tetragonal SnGeSi5C (I-4) / PET-MAD-S 1.6 (machine-learned potential) / G_VRH: 64.17 GPa / Young's modulus (Voigt–Reuss–Hill average): 156.7 GPa / C11: 158.2 GPa / C12: 58.73 GPa / C13: 63.89 GPa / C33: 154.6 GPa
orthorhombic SrSnS2 (Pmn21) / DFT-PBEsol / G_VRH: 27.11 GPa / Young's modulus (Voigt–Reuss–Hill average): 68.79 GPa / Poisson's ratio (Hill): 0.269 / polycrystalline longitudinal elastic wave velocity vl: 4.409 km s⁻¹ / isotropic aggregate VS: 2.479 km s⁻¹
rhombohedral Fe4Ni3 (R3m) / EAM (force field) / G_VRH: 51.38 GPa / Young's modulus (Voigt–Reuss–Hill average): 139.8 GPa / Poisson's ratio (Hill): 0.360 / polycrystalline longitudinal elastic wave velocity vl: 5.217 km s⁻¹ / isotropic aggregate VS: 2.438 km s⁻¹ / elastic-constant Debye temperature TD: 367.9 K
Ga2SeTe2 (Cm) / PET-OMat-S (machine-learned potential) / G_VRH: 15.77 GPa / Young's modulus (Voigt–Reuss–Hill average): 37.86 GPa / Poisson's ratio (Hill): 0.201 / polycrystalline longitudinal elastic wave velocity vl: 2.889 km s⁻¹ / isotropic aggregate VS: 1.768 km s⁻¹ / elastic-constant Debye temperature TD: 184.7 K
orthorhombic Mn3Cr5Co (Imm2) / MACE-MPA-0 (machine-learned potential) / G_VRH: 91.13 GPa / Young's modulus (Voigt–Reuss–Hill average): 218.6 GPa / highest Gamma-point phonon wavenumber of the calculated cell: 246.8 1/cm / Poisson's ratio (Hill): 0.199 / polycrystalline longitudinal elastic wave velocity vl: 5.623 km s⁻¹ / isotropic aggregate VS: 3.446 km s⁻¹
rhombohedral Hf2ZrNbN4 (R-3m) / PET-OMat-S (machine-learned potential) / G_VRH: 131.9 GPa / Young's modulus (Voigt–Reuss–Hill average): 336.9 GPa / C11: 423.1 GPa / C12: 159.1 GPa / C13: 185.3 GPa / C33: 364.0 GPa
W2SiC (Pmm2) / PET-MAD-S 1.6 (machine-learned potential) / G_VRH: 99.97 GPa / Young's modulus (Voigt–Reuss–Hill average): 266.7 GPa / Poisson's ratio (Hill): 0.334 / polycrystalline longitudinal elastic wave velocity vl: 5.553 km s⁻¹ / isotropic aggregate VS: 2.773 km s⁻¹ / elastic-constant Debye temperature TD: 393.7 K
hexagonal Ni3Co (P63/mmc) / MACE-MPA-0 (machine-learned potential) / G_VRH: 96.74 GPa / Young's modulus (Voigt–Reuss–Hill average): 252.2 GPa / C11: 361.9 GPa / C12: 162.3 GPa / C13: 122.6 GPa / C33: 386.7 GPa
monoclinic ordered Hg0.2Zn0.8S0.4Te0.6 (Cm) / PET-OMat-S (machine-learned potential) / G_VRH: 22.12 GPa / Young's modulus (Voigt–Reuss–Hill average): 57.33 GPa / Poisson's ratio (Hill): 0.296 / polycrystalline longitudinal elastic wave velocity vl: 3.672 km s⁻¹ / isotropic aggregate VS: 1.978 km s⁻¹ / elastic-constant Debye temperature TD: 220.0 K
K2CuSb (Cmcm) / DFT-PBEsol / G_VRH: 8.96 GPa / Young's modulus (Voigt–Reuss–Hill average): 23.31 GPa / Poisson's ratio (Hill): 0.301 / polycrystalline longitudinal elastic wave velocity vl: 3.011 km s⁻¹ / isotropic aggregate VS: 1.606 km s⁻¹ / elastic-constant Debye temperature TD: 169.2 K
monoclinic Mg4CuGa (C2/c) / SevenNet-0 (machine-learned potential) / G_VRH: 9.80 GPa / Young's modulus (Voigt–Reuss–Hill average): 27.16 GPa / Poisson's ratio (Hill): 0.385 / polycrystalline longitudinal elastic wave velocity vl: 4.053 km s⁻¹ / isotropic aggregate VS: 1.750 km s⁻¹ / elastic-constant Debye temperature TD: 217.1 K
Ir3Co4Pt (P4mm) / PET-OMat-S (machine-learned potential) / G_VRH: 120.2 GPa / Young's modulus (Voigt–Reuss–Hill average): 306.6 GPa / C11: 421.5 GPa / C12: 109.6 GPa / C13: 175.0 GPa / C33: 297.4 GPa
orthorhombic LaYSc2O6 (Pmn21) / MACE-MPA-0 (machine-learned potential) / G_VRH: 77.72 GPa / Young's modulus (Voigt–Reuss–Hill average): 199.8 GPa / Poisson's ratio (Hill): 0.285 / polycrystalline longitudinal elastic wave velocity vl: 7.010 km s⁻¹ / isotropic aggregate VS: 3.842 km s⁻¹ / elastic-constant Debye temperature TD: 541.7 K
hexagonal CaLa2Ag6 (P6/mmm) / PET-OMat-S (machine-learned potential) / G_VRH: 13.53 GPa / Young's modulus (Voigt–Reuss–Hill average): 37.00 GPa / C11: 87.40 GPa / C12: 59.67 GPa / C13: 38.14 GPa / C33: 39.14 GPa
rhombohedral In2Al5P3Sb4 (R3m) / DFT-PBEsol / G_VRH: 28.79 GPa / Young's modulus (Voigt–Reuss–Hill average): 74.22 GPa / C11: 100.2 GPa / C12: 40.01 GPa / C13: 32.81 GPa
orthorhombic ordered Cd0.2Hg0.8S0.2Se0.8 (Imm2) / Stillinger-Weber (force field) / G_VRH: 22.01 GPa / Young's modulus (Voigt–Reuss–Hill average): 58.25 GPa / Poisson's ratio (Hill): 0.323 / polycrystalline longitudinal elastic wave velocity vl: 3.320 km s⁻¹ / isotropic aggregate VS: 1.696 km s⁻¹ / elastic-constant Debye temperature TD: 187.7 K
monoclinic YAlNb2O8 (C2) / SevenNet-0 (machine-learned potential) / G_VRH: 59.46 GPa / Young's modulus (Voigt–Reuss–Hill average): 159.7 GPa / highest Gamma-point phonon wavenumber of the calculated cell: 764.8 1/cm / Poisson's ratio (Hill): 0.343 / polycrystalline longitudinal elastic wave velocity vl: 6.859 km s⁻¹ / isotropic aggregate VS: 3.355 km s⁻¹
tetragonal ordered Zr2.5Ti1.5CoAg3 (I4mm) / MACE-MPA-0 (machine-learned potential) / G_VRH: 24.81 GPa / Young's modulus (Voigt–Reuss–Hill average): 68.94 GPa / highest Gamma-point phonon wavenumber of the calculated cell: 212.6 1/cm / alloy formation enthalpy from the P4/mmm parent compounds Ti4CoAg3 and Zr4CoAg3: 5.583 meV atom⁻¹ / Poisson's ratio (Hill): 0.389 / polycrystalline longitudinal elastic wave velocity vl: 4.177 km s⁻¹
tetragonal ordered Ta0.25Nb0.75Sn2 (P422) / PET-OMat-S (machine-learned potential) / G_VRH: 50.39 GPa / Young's modulus (Voigt–Reuss–Hill average): 126.7 GPa / highest Gamma-point phonon wavenumber of the calculated cell: 242.4 1/cm / alloy formation enthalpy from the I4/mcm parent compounds TaSn2 and NbSn2: 1.293 meV atom⁻¹ / Poisson's ratio (Hill): 0.257 / polycrystalline longitudinal elastic wave velocity vl: 4.254 km s⁻¹
trigonal CoPdNi2 (P3m1) / EAM (force field) / G_VRH: 55.53 GPa / Young's modulus (Voigt–Reuss–Hill average): 148.5 GPa / C11: 244.9 GPa / C12: 134.3 GPa / C13: 91.99 GPa / C33: 245.4 GPa
rhombohedral Mn2FePd3Ni3 (R32) / MACE-MPA-0 (machine-learned potential) (remark: not the ground state) / G_VRH: 56.63 GPa / Young's modulus (Voigt–Reuss–Hill average): 150.1 GPa / highest Gamma-point phonon wavenumber of the calculated cell: 251.0 1/cm / alloy formation enthalpy from the P-6m2 parent compounds FePdNi and MnPdNi: 5.515 meV atom⁻¹ / Poisson's ratio (Hill): 0.325 / polycrystalline longitudinal elastic wave velocity vl: 4.918 km s⁻¹
rhombohedral Zr8C4N (R-3m) / PET-MAD-S 1.6 (machine-learned potential) / G_VRH: 93.03 GPa / Young's modulus (Voigt–Reuss–Hill average): 226.5 GPa / C11: 282.6 GPa / C12: 72.65 GPa / C13: 62.63 GPa / C33: 244.4 GPa
PtAgGa2 (Pmc21) / DFT-PBEsol / G_VRH: 40.28 GPa / Young's modulus (Voigt–Reuss–Hill average): 108.2 GPa / highest Gamma-point phonon wavenumber of the calculated cell: 222.6 1/cm / Poisson's ratio (Hill): 0.344 / polycrystalline longitudinal elastic wave velocity vl: 3.885 km s⁻¹ / isotropic aggregate VS: 1.897 km s⁻¹
Ti4Hf3C3N4 (I4mm) / PET-MAD-S 1.6 (machine-learned potential) / G_VRH: 165.0 GPa / Young's modulus (Voigt–Reuss–Hill average): 402.1 GPa / C11: 447.9 GPa / C12: 176.5 GPa / C13: 93.34 GPa / C33: 520.3 GPa
orthorhombic Ti2NbSn (Ama2) / PET-OMat-S (machine-learned potential) / G_VRH: 24.18 GPa / Young's modulus (Voigt–Reuss–Hill average): 67.93 GPa / Poisson's ratio (Hill): 0.405 / polycrystalline longitudinal elastic wave velocity vl: 4.664 km s⁻¹ / isotropic aggregate VS: 1.866 km s⁻¹ / elastic-constant Debye temperature TD: 238.5 K
monoclinic ZrSnSe4 (P21/m) / PET-OMAD-S+D3(BJ) (machine-learned potential) / G_VRH: 25.62 GPa / Young's modulus (Voigt–Reuss–Hill average): 64.15 GPa / Poisson's ratio (Hill): 0.252
monoclinic Pd6Au5Ag (P2/m) / PET-MAD-S 1.6 (machine-learned potential) / G_VRH: 39.17 GPa / Young's modulus (Voigt–Reuss–Hill average): 107.4 GPa / Poisson's ratio (Hill): 0.371 / polycrystalline longitudinal elastic wave velocity vl: 3.598 km s⁻¹ / isotropic aggregate VS: 1.631 km s⁻¹ / elastic-constant Debye temperature TD: 216.1 K
cubic Sr2FeRuO6 (Fm-3m) / hybrid DFT (HSE06) / G_VRH: 99.20 GPa / Young's modulus (Voigt–Reuss–Hill average): 251.0 GPa / largest local magnetic moment (spin contribution): 4.138 μB / alloy formation enthalpy from the Pm-3m parent compounds SrFeO3 and SrRuO3: -125.8 meV atom⁻¹ / Poisson's ratio (Hill): 0.265 / polycrystalline longitudinal elastic wave velocity vl: 7.251 km s⁻¹
tetragonal Ti8TaWCo6 (I4/mmm) / EAM (force field) / G_VRH: 42.71 GPa / Young's modulus (Voigt–Reuss–Hill average): 116.1 GPa / highest Gamma-point phonon wavenumber of the calculated cell: 299.8 1/cm / alloy formation enthalpy from the P4/mmm parent compounds Ti4WCo3 and Ti4TaCo3: -3.321 meV atom⁻¹ / Poisson's ratio (Hill): 0.359 / polycrystalline longitudinal elastic wave velocity vl: 5.057 km s⁻¹
triclinic ordered Zn0.8Hg0.2Se0.2Te0.8 (P1) / Stillinger-Weber (force field) / G_VRH: 21.83 GPa / Young's modulus (Voigt–Reuss–Hill average): 58.06 GPa / highest Gamma-point phonon wavenumber of the calculated cell: 301.4 1/cm / alloy formation enthalpy from the I-4 parent compounds Zn5SeTe4 and Hg5SeTe4: 4.953 meV atom⁻¹ / Poisson's ratio (Hill): 0.330 / polycrystalline longitudinal elastic wave velocity vl: 3.725 km s⁻¹
Li3Ta2NbCo3Al3 (Imm2) / PET-OMat-S+D3(BJ) (machine-learned potential) / G_VRH: 103.0 GPa / Young's modulus (Voigt–Reuss–Hill average): 254.2 GPa / highest Gamma-point phonon wavenumber of the calculated cell: 520.8 1/cm / alloy formation enthalpy from the F-43m parent compounds LiTaCoAl and LiNbCoAl: -0.398 meV atom⁻¹ / Poisson's ratio (Hill): 0.234 / polycrystalline longitudinal elastic wave velocity vl: 6.091 km s⁻¹
monoclinic Ti3Nb3C2As2 (Cm) / PET-MAD-S 1.6 (machine-learned potential) / G_VRH: 92.12 GPa / Young's modulus (Voigt–Reuss–Hill average): 233.4 GPa / highest Gamma-point phonon wavenumber of the calculated cell: 714.8 1/cm / alloy formation enthalpy from the Cmcm parent compounds Nb3CAs and Ti3CAs: -3.513 meV atom⁻¹ / Poisson's ratio (Hill): 0.267 / polycrystalline longitudinal elastic wave velocity vl: 6.438 km s⁻¹